DFT results

Task: estimate the r²SCAN+rVV10 result for a free-standing (111) slab of polar orthorhombic (Pca21) HfO2 with 5 cation layers (P ∥ c, 4 H2O(ads) per face, 45 Å² cell) (remark: not checked against measurements).
Answer: mean metal–ligand bond distance ⟨d⟩ in metal layer 1 numbered from the positive polar face 2.117 Å, mean metal–ligand bond distance ⟨d⟩ in metal layer 2 numbered from the positive polar face 2.121 Å, mean metal–ligand bond distance ⟨d⟩ in metal layer 3 numbered from the positive polar face 2.122 Å, mean metal–ligand bond distance ⟨d⟩ in metal layer 4 numbered from the positive polar face 2.121 Å and mean metal–ligand bond distance ⟨d⟩ in metal layer 5 numbered from the positive polar face 2.125 Å

Task: estimate the r²SCAN+rVV10 result for a free-standing (001) slab of polar orthorhombic (Pca21) Hf0.5Zr0.5O2 with 6 cation layers (clean slab, polar axis along c, alternating Hf/Zr layers, in-plane lattice constants optimized, areas and face polarity labels taken from the as-cut slab) (remark: not checked against measurements; the film left that phase as it relaxed, and what it became depends on the search).
Answer: mean metal–ligand bond distance ⟨d⟩ in metal layer 1 numbered from the positive polar face 2.069 Å, mean metal–ligand bond distance ⟨d⟩ in metal layer 2 numbered from the positive polar face 2.112 Å, mean metal–ligand bond distance ⟨d⟩ in metal layer 3 numbered from the positive polar face 2.121 Å, mean metal–ligand bond distance ⟨d⟩ in metal layer 4 numbered from the positive polar face 2.121 Å, mean metal–ligand bond distance ⟨d⟩ in metal layer 5 numbered from the positive polar face 2.112 Å and mean metal–ligand bond distance ⟨d⟩ in metal layer 6 numbered from the positive polar face 2.069 Å

Task: estimate the r²SCAN+rVV10 result for an m-ZrO2 (100) slab in vacuum (P21/c, 6 cation layers) (NH3 uptake: 2 per 28 Å² per face) (remark: not checked against measurements).
Answer: mean nearest-neighbor cation–anion distance in cation layer 1 from the surface (two-face average) 2.157 Å, mean nearest-neighbor cation–anion distance in cation layer 2 from the surface (two-face average) 2.141 Å and mean nearest-neighbor cation–anion distance in cation layer 3 from the surface (two-face average) 2.144 Å